Calculated properties

Calculations on BAs (F-43m) with S on 3.12% of the As sites (1.1×10²¹ cm⁻³) (periodic array of neutral dopants, at the undoped r2SCAN lattice, no spin-orbit coupling) with LAK on r2SCAN geometries (remark: the same calculation in HSE06 missed its lab check) yield a calculated ΔEg (undoped host, same electron density, jellium background) of -0.009 eV, an optical mass m_opt with the donors replaced by host atoms and jellium at the same free-electron count of 0.377 m_e and an unscreened plasma frequency of the undoped host with the same number of electrons in a jellium background of 2.04 eV.
With LAK on r2SCAN geometries, we obtain for an O atom (bonded to 1 In, 1 Ga and 2 Zn; 3.84 Å from the defect) at interstitial H (charge +1; as a hydroxyl; nearest metals Ga at 2.5 Å, Ga at 2.5 Å, Zn at 2.9 Å, In at 3.0 Å and In at 3.9 Å) in amorphous oxide with a metal composition of In:Ga:Zn = 1:2:1 (remark: such values missed their lab check; a learned potential made the glass; the sign means little, as η is near 1) a ¹⁷O quadrupole coupling constant (C_Q) of -3.33 MHz.
Calculations on a silicon substitutional on hafnium next to the oxygen vacancy in monoclinic hafnia in P21/c (O site with Hf coordination number 3 and average bond distance 2.08 Å, supercell moment 0 μB for charge +2, 1 μB for charge +1) with HSE06 (remark: one charge is never the lowest (negative U); the host also self-traps holes; such energies were too low in their lab check) yield a vertical luminescence energy for valence-band hole capture, initial defect charge +1 of 2.84 eV and an optical ionization energy (vertical) for hole detrapping from charge +2 of 5.56 eV.
With r2SCAN, we obtain for S trapped at a vacancy of Ni in Ni3Si in Pm-3m (S next to 11 Ni and 1 Si, one Si atom moved from its own site to a site of Ni) a Bader charge on S of -0.60 e and a volume of the S atom's Bader basin of 13.1 Å3.
Calculations on vanadium (V, which isn't a vacancy) on Si's site next to a vacancy of C in 4H-SiC in P63mc (on the hexagonal site of C and the hexagonal site of Si, net spin 2 μB at charge +1 and 1 μB at charge 0) with r2SCAN (remark: the spin is unsure; such values missed their lab check) yield an energy released on relaxing charge state +1 from the equilibrium geometry of charge state 0 to its own of 0.46 eV, a Huang–Rhys factor in charge state +1, starting from the geometry of charge state 0 of 9.9, an effective vibrational quantum ħΩ at charge +1 along the generalized coordinate Q between charge states +1 and 0 of 41 meV, an energy released on relaxing charge state 0 from the equilibrium geometry of charge state +1 to its own of 0.46 eV, a Huang–Rhys factor in charge state 0, starting from the geometry of charge state +1 of 9.4 and an effective vibrational quantum ħΩ at charge 0 along the generalized coordinate Q between charge states +1 and 0 of 43 meV.
With rev-vdW-DF2, we obtain for the splitting of adsorbed SiH3N(CH3)2 into adsorbed SiH2N(CH3)2 and one hydrogen adatom on Si-terminated Mo3Si(110) with silicon predeposited at an areal density of 8.9 atoms/nm² (lateral cell area: 1.35 nm²) (remark: this method missed its lab check on clean surfaces' barriers) an Ea from the adsorbed reactant of 0.49 eV and an apparent activation energy relative to the gas-phase reactant of -0.45 eV.
With TASK on r2SCAN geometries, we obtain for AlAs (F-43m) with C on 3.12% of the As sites (6.8×10²⁰ cm⁻³) (periodic array of neutral dopants, at the undoped r2SCAN lattice, no spin-orbit coupling) (remark: not checked against measurements) a number of delocalised holes introduced per dopant of 1.
With HSE06 on r2SCAN geometries, we obtain for a Ga atom (neighbours O at 1.81, 1.86, 1.86 and 1.88 Å; nearest metal Ga at 3.00 Å; 4.4 Å from the defect) at an O vacancy (charge +1; the missing O was bonded to 2 Ga and 1 Zn; nearest metals Ga at 1.7 Å, Ga at 2.5 Å, Zn at 2.6 Å, Ga at 2.9 Å and Ga at 3.5 Å) in amorphous In-Ga-Zn oxide (In:Ga:Zn = 1:4:1) (remark: not checked against measurements; a learned potential made the glass; it may ionize in a larger cell; this method's Ga and In couplings were 30 to 70% too small in two measured radicals; the isotropic part lacks core polarization; this form is never the stable one in HSE06) an isotropic hyperfine parameter for ⁶⁹Ga of 182 MHz, a ⁶⁹Ga principal HFCC (smallest in magnitude) of 177 MHz, an intermediate-magnitude principal value of the ⁶⁹Ga hyperfine tensor of 177 MHz and a ⁶⁹Ga hyperfine principal value (largest in magnitude) of 192 MHz.
Calculations on the band of the N-H stretch of hydrogen-bonded NH bonded to three Al (one mode per cell) at the reacting site before the step N-H* + N-Hf(NH2)3* → (N)2Hf(NH2)2* + NH3 (earlier: HfCl4 binds at N-H and loses Cl as HCl, then NH3 replaces the grafted group's Cl with NH2, releasing HCl (three times)) on AlN(10-10), with one NH2 on each top Al and one H on each top N (0.9 nm² cell) with rev-vdW-DF2 (remark: not checked against measurements) yield an absolute IR intensity A per cell (E-field perpendicular to the surface) of 26 km/mol.
With optB88-vdW//rev-vdW-DF2, we obtain for the reaction AlH(CH3)2* → AlH(CH3)* + CH3* on Al-terminated θ-CuAl2(001) precovered with 2.2 dmap per nm² (1.83 nm² cell, dmap: 1-dimethylamino-2-propoxide) (remark: the same calculation in rev-vdW-DF2 missed its lab check on clean surfaces' barriers; the layer rearranges into a higher form than its reference, and a lower one may exist; the surface itself rearranges) an Ea from the adsorbed reactant of 0.91 eV.
With HSE06-D3(BJ)//r2SCAN+rVV10, we obtain for the reaction Si2Cl6(g) + H* → SiCl3* + SiHCl3(g) (exchange with a surface group; the two bonds swap partners) at a surface Ge atom on H/Ge(111) (lateral cell area of 1.25 nm²) (remark: not checked against measurements) a barrier height referenced to the adsorbed state of 2.04 eV, a transition state energy with respect to the isolated reactants of 1.52 eV, a reverse activation energy from the adsorbed products of 2.77 eV and an overall reaction barrier, maximum energy rise from any state to a subsequent state, including product desorption of 2.04 eV.
With harmonic transition-state theory on optB88-vdW//rev-vdW-DF2, we obtain for H transfer to the surface (SiHCl3* → SiCl3* + H*) on the Si-terminated (112) slab of tetragonal WSi2 with a preadsorbed Br layer of 6.4 atoms nm⁻² (lateral cell area: 1.24 nm²) (remark: the same calculation in rev-vdW-DF2 missed its lab check on clean surfaces' barriers; the surface itself rearranges; the layer has a lower arrangement that the search missed; the barrier may be too high, as the path starts above the reactants' lowest state; the layer rearranges into a higher form than its reference, and a lower one may exist; may be too fast, as any rise to the separated fragments isn't counted) a log10 of the forward rate constant in s⁻¹ at 200 °C of -4.4, a log10 of the forward rate constant in s⁻¹ at 300 °C of -1.5 and a log10 of the forward rate constant in s⁻¹ at 400 °C of 0.5.
With r2SCAN+rVV10, we obtain for a loss peak (mostly the O-H stretch of hydrogen-bonded OH bonded to Si; the lower in wavenumber of 2 such) in the infrared difference spectrum (after less before, reacting groups only, field normal to the surface, 20 cm-1 line width) of the step O-Mo(NMe2)3* → O-MoH(NMe2)2* + MeN=CH2 (earlier: Mo(NMe2)4 binds at O-H and loses NMe2 as HNMe2) on α-cristobalite SiO2(101) with 4.9 single silanols per nm² (1.6 nm² cell) (remark: such values missed their lab check in r2SCAN+rVV10; the product may have lower forms) a harm. freq. of 3015 cm-1.
Calculations on an O atom (bonded to 4 In at 2.11 to 2.19 Å) in amorphous In-Zn-O with In:Zn = 5:1 (non-defective cell, melt-quench realization 3) with r2SCAN with semicore states (remark: such values missed their lab check; a learned potential made the glass; the sign means little, as η is near 1) yield a ¹⁷O quadrupole coupling constant (C_Q) of 1.23 MHz.
With a mean-field microkinetic model on RPBE//rev-vdW-DF2 (worse than guessing on published processes), we obtain for thermal ALD of MoSi2 on Mo/Si-terminated tetragonal MoSi2(110) from MoBr4, then SiH3N(CH3)2 (doses: 10 Pa for 2 s then 100 Pa for 10 s, with 5 s purges) (remark: this model missed its lab check; growth from the precursor alone may be false; saturation is unsure, as dense layers rebuild the surface; no growth of MoSi2, with solid C favoured; that may be false, as this functional puts deposition too far uphill) a net areal density of Mo atoms added per cycle at 100 °C of 0.00 atoms/nm² and a net areal density of Si atoms added per cycle at 100 °C of 0.00 atoms/nm².
With rev-vdW-DF2, we obtain for Ru(EtCp)(dmpd) adsorbed on Ru(0001) precovered with 7.5 CO per nm² (1.59 nm² cell, dmpd: 2,4-dimethylpentadienyl) (remark: this method missed its lab check on clean surfaces) an adsorption energy E_ads (negative = bound) of -1.89 eV and an adsorption energy difference from the bare surface (positive if weaker) of -0.39 eV.
Calculations on the reaction Hf(N(CH3)2)3Cp(g) + SiH4(g) → HfSi(s) + 4 C2H4(g) + 3 HCN(g) + 4 H2(g) with RPBE//rev-vdW-DF2 (remark: this method missed its lab check, putting depositions too far uphill) yield an electronic reaction energy ΔEr of 6.34 eV, a reaction free energy at 200 °C with each gas at 1 bar of -0.83 eV, a reaction free energy at 300 °C with each gas at 1 bar of -2.12 eV and a reaction free energy at 400 °C with each gas at 1 bar of -3.41 eV.
With r2SCAN, we obtain for a Si vacancy with added H near the interface of SiO2 on 4H-SiC(11-20) (2.3 Å deep in the 4H-SiC, measured from interface 1) (remark: one site in one model; the same calculation in HSE06 missed its lab check) a (-1/-2) charge transition level above the VBM of 4H-SiC of 2.08 eV.
With r2SCAN+rVV10, we obtain for the ligand transfer F* + AlCl(CH3)2 → CH3* + AlFCl(CH3), which hands CH3 to a top Al atom (originally bonded to 2 O and 2 F; already with 2 CH3 in place of as many F) on F-terminated α-Al2O3(0001) (10.2 F/nm²) (A = 1.37 nm² per surface cell) (remark: other bonds change too; the product has a lower form; the starting surface has a lower form) a ZPE(separated products) − ZPE(separated reactants) of 0.02 eV.
With PBEsol, we obtain for ZrO2:(La,Cl) in the polar Pca2₁ phase, 3.12% cation-site La and 1.56% anion-site Cl (σ = 0, Zr31LaO63Cl SQS (one configuration), homogeneous P reversal through Pbcm, O anions traversing the metal planes) (remark: not checked against measurements) a ferroelectric switching barrier of 130.3 meV per formula unit, a reaction energy of polarization switching, E_final − E_initial, without dopant rearrangement of 17.1 meV per formula unit and a c-axis spontaneous polarization, half the polarization change on switching of 63.9 μC cm⁻².
Calculations on tantalum replacing niobium at the pure edge (1/2)⟨111⟩ dislocation in niobium (Nb) in Im-3m (slip vector 1/2⟨111⟩ on (110), line sense along ⟨112⟩, one defect per 8.0 Å of dislocation length) with PBEsol yield a distance from the dislocation core center to the most stable site of 6.2 Å.
Calculations on substitutional antimony next to substitutional tellurium in diamond cubic silicon (ground-state structure at each charge state q) with DD-r2SCAN yield a trap level Et − Ev (+/0) of 0.96 eV, a rate of change with pressure of ET − EV for the (+1/0) level of -11 meV/GPa and a pressure dependence of the (+1/0) level depth below EC, d(EC − ET)/dP of -6 meV/GPa.
Calculations on a Ga atom (bonded to 4 O; 3.14 Å from the defect) at an O vacancy (charge +2; the missing O was bonded to 4 Ga; nearest metals Ga at 2.2 Å, Ga at 2.3 Å, Ga at 3.1 Å, Ga at 3.1 Å and Ga at 3.1 Å) in amorphous In-Ga-O with In:Ga = 1:5 with LAK on r2SCAN geometries (remark: such values missed their lab check; a learned potential made the glass; includes a lasting rearrangement of the glass) yield a ⁷¹Ga NMR quadrupolar coupling parameter C_Q of 31.3 MHz.
With PBEsol, we obtain for (Li, Hf)-codoped w-GaN with Li on 2.08% and Hf on 4.17% of cation sites (0 GPa, one Ga45Hf2LiN48 quasirandom supercell, spatially uniform +P to −P switching through P6_3/mmc) (remark: the same calculation in r2SCAN+rVV10 missed its lab check; real films switch at far lower fields) an ideal coercive field from the steepest point of the switching energy profile, forward of 33.6 MV/cm and a backward intrinsic coercive field (maximum-slope estimate from the switching path) of 33.6 MV/cm.